SiC (space group P3m1, trigonal), +3% uniaxial strain along [11-20]
functional: HSE06
calculated lowest direct band-gap energy E_dir: 3.780 eV
strain energy E_s: 13.58 meV per atom
stress along the uniaxial loading direction (positive for tension): 13.84 GPa
observed: unstrained SiC (cubic, F-43m): smallest direct gap = 6.0 eV (300 K)

AuCuPd₂ (space group P4/mmm, tetragonal)
functional: r²SCAN
min. optical phonon freq. at Γ (imag. as negative): 86.05 cm⁻¹

ordered Sb₂Se₀.₅Te₂.₅ (space group C2/m, monoclinic)
functional: PET-OMat-S (machine-learned potential)
compression modulus: 21 GPa

NiPt (space group R3̄m, rhombohedral), +0.5% biaxial strain in the (11-20) plane
functional: MEAM (force field)
volume per atom: 13.3 Å^3/atom

HfAg₂As₂ (space group P3̄m1, trigonal)
functional: r²SCAN
ΔE_f: -0.37 eV atom⁻¹

Rh₂TaB₄ (space group Immm, orthorhombic), +1.5% uniaxial strain along [001]
functional: HISS
volume per atom: 9.3 Å^3/atom

LiLa2FeO6 (space group R-3)
functional: PBEsol
remark: not the ground state
ΔE_f: -2.61 eV atom⁻¹

In₄AuCu (space group P4/mmm, tetragonal)
functional: HSEsol
remark: without LO-TO splitting
highest phonon wavenumber at q = 0 (without LO–TO splitting): 170 cm⁻¹

SrBa₂H₃O₃Br₃ (space group R3, rhombohedral), +2% uniaxial strain along [11-20], other dimensions held
functional: HSE06+BSE
refractive index at 589 nm including excitonic effects: 1.911

TaAlPb₂O₆ (space group Pmm2, orthorhombic)
functional: PBEsol
volume per atom: 12.2 Å^3/atom

RbInAsH (space group P3m1)
functional: r²SCAN
CBM effective mass: 0.10 m₀

TaW2Mo (space group Pm)
functional: optB86b-vdW
volume per atom: 16.2 Å^3/atom

CaAg4Zn2 (space group I4/mmm)
functional: PBEsol
compression modulus: 86 GPa

SnGeSe3 (space group P21/c)
functional: evGW0@PBEsol
calculated energy gap: 1.62 eV

SnTi₂Sr₃O₉ (space group P3̄m1, trigonal), -3.6% uniaxial strain along [11-20], other dimensions held
functional: GW (G0W0@r2SCAN)
calculated energy gap: 4.46 eV

Zr₃N₂ (space group R3̄m, rhombohedral), at 3 GPa
functional: PET-OMat-S (machine-learned potential)
remark: without LO-TO splitting
highest phonon wavenumber at q = 0 (without LO–TO splitting): 471 cm⁻¹